Computed values

Calculations on an O atom (bonded to 1 In and 2 Ga; 3.16 Å from the defect) at an O vacancy with one H 2.7 Å away (charge -1; as H on metal; the missing O was bonded to 1 Ga and 2 Zn; the metals nearest to the vacant site are Ga at 1.4 Å, Zn at 1.8 Å, Ga at 2.9 Å, Zn at 3.4 Å and Ga at 3.7 Å) in amorphous InGaZnO4 of low density (5.53 g/cm³) with HSE06 on r2SCAN geometries (remark: such values missed their lab check; a learned potential made the glass; metals trap two of the electrons, and in HSE06 such forms are almost never as stable as charge +1) yield a ¹⁷O QCC (C_Q) of 5.74 MHz. With LAK on r2SCAN geometries, we obtain for an O atom (bonded to 3 Ga; 2.70 Å from the defect) at interstitial H (charge -1; as a hydroxyl; nearest metals Ga at 2.4 Å, In at 2.8 Å, Ga at 2.9 Å, Ga at 3.1 Å and Ga at 3.4 Å) in amorphous In-Ga mixed oxide with a molar In-to-Ga ratio of 1:2 (remark: such values missed their lab check; a learned potential made the glass; metals trap two of the electrons, and in HSE06 such forms are almost never as stable as charge +1) a ¹⁷O QCC (C_Q) of 5.03 MHz. With r2SCAN, we obtain for an O atom (bonded to 3 Ga at 1.84 to 2.13 Å) in am-Ga$_{2}$O$_{3}$ (defect-free, melt-quenched sample 5) (remark: such values missed their lab check; a learned potential made the glass) a ¹⁷O QCC (C_Q) of 6.43 MHz and an asymmetry parameter of the nuclear quadrupole interaction of 0.10. With HSE06 on r2SCAN geometries, we obtain for an O atom (bonded to 3 In; 3.76 Å from the defect) at interstitial H (charge +1; as a hydroxyl; nearest metals In at 2.6 Å, In at 2.8 Å, In at 2.9 Å, In at 2.9 Å and In at 3.1 Å) in amorphous In-Zn oxide (In:Zn = 5:1) (remark: such values missed their lab check; a learned potential made the glass) a ¹⁷O QCC (C_Q) of 5.09 MHz.